Compound; Space group; Case; Theory; Reflectance (633 nm) [%]; −ε_1/ε_2 at 633 nm; Color coordinate L*; Colour coordinate a*; Colour coordinate b*; C*
Ag₂S; No. 19; wavelength: 633, thickness: 10; DFT (r2SCAN); 33; 0.00; 66; -2; -3; 4